Simulation summary

harmonic transition-state theory on optB88-vdW//rev-vdW-DF2 gives the reaction Mo(cyclo[CCHCHCHCH])(Cp)* → Mo(Cp)* + cyclo[CCHCHCHCH]* on Si-terminated Mo5Si3(110) (remark: the same calculation in rev-vdW-DF2 missed its lab check on barriers) a base-10 logarithm of the forward reaction rate constant in s⁻¹ at 200 °C of 4.0, a base-10 logarithm of the forward reaction rate constant in s⁻¹ at 300 °C of 5.6, a base-10 logarithm of the forward reaction rate constant in s⁻¹ at 400 °C of 6.7 and a log₁₀(k_−1/s⁻¹), reverse step, per site with θ = 1 for each reacting adsorbate, T = 300 °C of 5.1.
HSE06 on r2SCAN geometries gives an In atom (bonded to 6 O at 2.09 to 2.31 Å) in amorphous In-Ga-O with In:Ga = 2:1 (sample 3, generated by quenching, no defect introduced) (remark: such values missed their lab check, which had only other elements; a learned potential made the glass) a ¹¹⁵In C_Q of -129 MHz.
DD-PBE0 on HSE06 geometries gives a defect pair of a Ti-on-Hf substitution and a N-on-O substitution in monoclinic hafnium oxide (charge 0, spin 1/2, on the O site with 3 Hf at a mean 2.08 Å, about C1 symmetry, nucleus: O with 3 Hf at 2.13 to 2.22 Å and 1 Ti at 2.29 Å, 2.89 Å from the atom with the most spin) (remark: this charge is never the stable one) an isotropic ¹⁷O hyperfine constant A_iso of -7.76 MHz, an anisotropic ¹⁷O hyperfine coupling constant b (A∥ = a + 2b) of -3.07 MHz, a ¹⁷O quadrupole coupling constant of -1.30 MHz and a ∫(ρ↑ − ρ↓) dV over the atom's Voronoi cell of 0.018 electrons.
HSE06 hybrid DFT predicts that a defect pair of a H interstitial and a missing B atom in c-boron nitride (charge +1, spin 3/2, about C3v symmetry, nucleus: B with 4 N at 1.53 to 1.57 Å, 1.53 Å from the atom with the most spin, mean of 3 alike) (remark: a state with opposed spins is lower; not HSE06's ground state) has an e²qQ/h for ¹¹B of 0.36 MHz, an EFG asymmetry (V_xx − V_yy)/V_zz of 0.02, a ∫(ρ↑ − ρ↓) dV over the atom's Voronoi cell of -0.005 electrons, a spin-up minus spin-down s occupation in the atom's PAW sphere of -0.005 electrons and a p-projected spin magnetization within the atom's PAW sphere of -0.011 electrons.